Crystal & System & Functional & Remark & O K-edge XAS peak cross-section (1st of 3 peaks) [Mb] & O K-edge XAS intensity at the top of peak 2 of 3 (as a cross section) [Mb] & σ$_{peak}$ (O K-edge XAS, peak 3 of 3) [Mb] \\
\hline
amorphous InGaZnO4 & O atom (neighbours Ga at 1.83 Å (which has 4 O), Zn at 1.98 Å (5 O), In at 2.04 Å (5 O)), defect-free, quenched sample 3, 1 eV broadening, energy scale calibrated to ZnO's measured peak & r2SCAN with half a core hole & not checked against measurements; a learned potential made the glass & 0.93 & 1.06 & 0.43 \\